Simulation summary

Q: What does HSE06 give for the (100) surface plane of Mg₃WRh₄ (I4/mmm) (8.7-Å-thick slab)?
A: The calculated band gap is 0.00 eV.

Task: estimate the r²SCAN result for a neutral Ir vacancy defect (Vac(Ir)) in W₂Ru₃Ir₃ (P-6m2) (supercell of 24 atoms).
Answer: avg. 1NN radial relaxation around the defect (+ outward, − inward) -0.023 angstrom and maximum host-atom displacement 0.042 angstrom

Task: estimate the HSE12 result for Cd₃HgZn₄S₈ (Pm).
Answer: calculated widest DOS gap near the Fermi level EF 2.377 eV and calculated E_LUMO − E_HOMO 2.377 eV

Q: What does EAM (force field) give for the (10-10) surface plane of MgCu₂ (P6₃/mmc) (4.3-Å-thick slab)?
A: The surface energy γ is 0.96 J m-2.

Task: estimate the r²SCAN result for Ti substituting for Zr in CaY2ZrP4 (P2/m) (1 in 4).
Answer: a-axis length 6.788 angstrom, unit cell dimension b 3.941 angstrom, unit-cell edge length c 6.880 angstrom, mean dopant–neighbour distance over the 6 closest atoms 2.650 angstrom and relative change in volume per atom -0.969 %

Q: What does HISS give for BaPt₂Ga₂ (P4/nmm)?
A: The calculated band gap is 0.00 eV.

Task: estimate the MS-B86bl result for Si₈P₇N (Cm).
Answer: conduction-band effective mass 0.63 m_e

Q: What does HISS give for the (001) surface plane of LiO (lithium peroxide) (Pnma) (9.2-Å-thick slab) (remark: doubtful: it includes the strain energy of another functional's geometry)?
A: The surface energy γ is 0.95 J m-2.

Task: estimate the LDA result for NaMo₆Se₈ (R-3).
Answer: density of electronic states g(E) within roughly 0.4 eV on either side of the Fermi level 0.507 states/eV per atom

Task: estimate the r2SCAN+D3(BJ) result for the (010) surface plane of BaPdO₃ (C2/m) (8.4-Å-thick slab).
Answer: surface energy γ 1.01 J m-2

Task: estimate the GGA-PBEsol result for vanadium on the Al site in elpasolite Rb₂NaAlF₆ (Fm-3m) (site fraction 1/4).
Answer: total spin magnetic moment of the cell 2 μ_B and maximum site-projected spin moment 1.798 μ_B

Q: What does SCAN+rVV10 give for Hg substituting for Ga in Ga2Te5 (I4/m) (1 in 16) (remark: doubtful: it includes the strain energy of another functional's geometry)?
A: The substitution energy E_sub is 1.21 eV.